First-principles data

Crystal  System  Method  Remark  Reaction energy without zero-point or thermal corrections [eV]  Free energy change of the reaction at 200 °C, 1 bar of each gas [eV]  Free energy change of the reaction at 300 °C, 1 bar of each gas [eV]  Free energy change of the reaction at 400 °C, 1 bar of each gas [eV]
reaction 6 Zn(C2H5)2(g) + 2 MoOF4(g) → Mo(s) + MoO2F2(g) + 6 Zn(C2H5)F(g) + 3 C2H4(g) + 3 C2H6(g)  -  rev-vdW-DF2  this method missed its lab check, putting depositions too far uphill  -0.60  -4.14  -4.83  -5.51
reaction Ta((CH3)3CN)(N(CH3)2)3(g) + 2 SiHCl3(g) → TaSi2(s) + CH3C(CH2)CH3(g) + 2 CH3NCH2(g) + 2 HCN(g) + 3/2 H2(g) + 6 HCl(g)  -  rev-vdW-DF2  this method missed its lab check, putting depositions too far uphill  11.21  3.62  2.27  0.92
reaction Ru(C6H6)(tmm)(g) + 10 HCOOH(g) → Ru(s) + 20 CO(g) + 16 H2(g)  tmm: trimethylenemethane  rev-vdW-DF2  this method missed its lab check, putting depositions too far uphill  23.10  2.32  -1.14  -4.63
reaction Rh(cod)Cp(g) → Rh(s) + 35/4 C(s) + 17/4 CH4(g)  cod: 1,5-cyclooctadiene  RPBE//rev-vdW-DF2  this method missed its lab check, putting depositions too far uphill  -4.63  -6.91  -7.34  -7.74
reaction 4/3 CoAl(s) + CoCp(CO)2(g) → 2/3 Al2O3(s) + 7/3 Co(s) + 23/4 C(s) + 5/4 CH4(g)  -  r2SCAN+rVV10//rev-vdW-DF2  this method missed its lab check, putting depositions too far uphill  -9.39  -8.90  -8.80  -8.69
reaction Ni(PF3)4(g) + SiH3N(CH3)2(g) → NiSi(s) + 4 PF3(g) + CH3NCH2(g) + 2 H2(g)  -  optB88-vdW//rev-vdW-DF2  this method missed its lab check, putting depositions too far uphill  2.33  -1.54  -2.24  -2.94
reaction TiBr4(g) + 1/2 Si2Cl6(g) + 7/2 H2(g) → TiSi(s) + 4 HBr(g) + 3 HCl(g)  -  RPBE//rev-vdW-DF2  this method missed its lab check, putting depositions too far uphill  5.28  3.81  3.52  3.24
reaction 2 IrAl(s) + Ir(CH2CHCH2)(CO)3(g) → Al2O3(s) + 3 Ir(s) + 19/4 C(s) + 5/4 CH4(g)  -  r2SCAN+rVV10//rev-vdW-DF2  this method missed its lab check, putting depositions too far uphill  -10.71  -9.90  -9.74  -9.56